DFT results

dissociation of adsorbed CHCHCO into adsorbed CCHCO and H on Ru(0001); r2SCAN+rVV10//rev-vdW-DF2 (remark: not checked against measurements); reaction energy for separately adsorbed reactants and products -0.24 eV
the reaction HCOOH* → HCOO* + H* on Mo(110) precovered with 5.3 Br per nm², 1.12 nm² cell; rev-vdW-DF2 (remark: not checked against measurements; the layer rearranges into a higher form than its reference, and a lower one may exist); reaction energy for separately adsorbed reactants and products -1.08 eV